Simulation summary

With DFT-PBEsol, we obtain for a Sb-for-Si substitution (Sb_Si) in tetragonal LaMn2Si2 (lanthanum manganese silicide) (I4/mmm) (10% Sb-doped, under -1.5% (001) epitaxial strain) a lattice constant a of 3.907 Å, a lattice constant c of 10.86 Å, a mean distance from the doped site to its 4 nearest neighbours of 2.506 Å and a change in volume per atom of 1.946 %.
With B3LYP, we obtain for the neutral Lu vacancy (V_Lu) in orthorhombic LuYAl2O6 (lutetium yttrium aluminum oxide) (Imm2) (40-atom host supercell) a theoretical widest gap near the Fermi level of 5.088 eV, a theoretical gap between filled and empty levels of 0.834 eV, a net spin moment of the cell of 3 μB and a largest spin moment on one atom of 0.666 μB.